Simulation summary

At the DFT (PBE) level, the $\mathrm{v_{Zr}}^{×}$ defect in orthorhombic ZrTiSi$_2$ in Pmc2$_1$ (32 atoms per supercell) shows a density of states within about 0.4 eV of the Fermi energy of 0.462 states/eV per atom.
At the SCAN level, the $\mathrm{Ca_{Sr}}$ defect in cubic SrPtSi in P2$_1$3 (doped with 25% calcium) shows a density of states within about 0.4 eV of the Fermi energy of 0.241 states/eV per atom.
According to DFT (PBEsol), the $\mathrm{P_{Si}}$ defect (next to 2 C) in tetragonal Si$_3$C in P-4m2 (doped with 16.7% phosphorus) has a density of states within about 0.4 eV of the Fermi energy of 0.184 states/eV per atom.
At the DFT (PBE) level, cubic NbIn$_3$N$_4$ in Pm-3m shows a density of states within about 0.4 eV of the Fermi energy of 0.384 states/eV per atom.
According to DFT (PBEsol), the $\mathrm{Al_{Fe}}$ defect in orthorhombic Fe$_2$CoNi$_5$ in Pmmm (site fraction 1/8) has a density of states within about 0.4 eV of the Fermi energy of 0.795 states/eV per atom, a spin polarisation of the electronic states near the Fermi level of -47.71 %, a total magnetic moment per cell of 36.96 μB and a maximum spin magnetic moment on a single atom of 2.741 μB.
At the PBE+D3(BJ) level, the $\mathrm{Sn_{Te}}^{×}$ defect (next to 2 Sn and 1 Zr) in monoclinic ZrSnTe$_4$ in P2/m (24 atoms per supercell) shows a density of states within about 0.4 eV of the Fermi energy of 0.421 states/eV per atom.
At the DFT (PBE) level, the $\mathrm{Mn_{Sn}}$ defect in trigonal SnGe$_5$ in P3m1 (site fraction 1/4) (remark: doubtful) shows a density of states within about 0.4 eV of the Fermi energy of 0.172 states/eV per atom and a spin polarisation of the electronic states near the Fermi level of 28.13 %.
At the DFT (PBEsol) level, monoclinic K$_{12}$C$_2$TeSe in P2/m shows a density of states within about 0.4 eV of the Fermi energy of 0.616 states/eV per atom and a mixing energy relative to K$_6$CSe and K$_6$CTe in the R-3m structure of -0.603 meV/atom.
At the DFT-LDA level, the $\mathrm{O_{N}}$ defect (next to 3 Ta and 3 V) in trigonal TaNbVN$_3$ in P3m1 (site fraction 1/12) shows a density of states within about 0.4 eV of the Fermi energy of 0.153 states/eV per atom.
When Ag (Fm-3m) is measured, the plasma energy is 9 eV (approximate, Drude plasma energy). According to PW91, fcc silver has a density of states within about 0.4 eV of the Fermi energy of 0.276 states/eV per atom, an intraband plasma frequency ω$_p$ (isotropic average) of 9.259 eV and a product of resistivity and electron mean free path, averaged over directions of 8.313 10⁻¹⁶ Ω m².
According to DFT (PBE), yuanjiangite (SnAu) has a density of states within about 0.4 eV of the Fermi energy of 0.365 states/eV per atom.
At the r2SCAN meta-GGA level, trigonal Ge$_2$InSbTe$_5$ in P3m1 shows a density of states within about 0.4 eV of the Fermi energy of 0.271 states/eV per atom.
At the revTPSS level, the $\mathrm{Ta_{Ti}}$ defect (site 3 of 3) in monoclinic HfTi$_3$Si$_2$Ge$_2$ in Pm (doped with 16.7% tantalum) (remark: doubtful: the average over energy may be far from the value at the Fermi level itself, and can even change the other way) shows a density of states within about 0.4 eV of the Fermi energy of 0.467 states/eV per atom.
At the MS2 level, trigonal GeSi$_8$C$_3$ in P3m1 shows a density of states within about 0.4 eV of the Fermi energy of 0.189 states/eV per atom.
According to revPBE, Sb substituting for Si (next to 4 Si, 1 Ta and 3 Ti) in Ti3TaSi8 in Amm2 (12.5% Sb) has a density of states within about 0.4 eV of the Fermi energy of 0.489 states/eV per atom.
At the DFT (PBEsol) level, N substituting for O in RuO2 in P42/mnm (1 in 16) shows a density of states within about 0.4 eV of the Fermi energy of 0.670 states/eV per atom.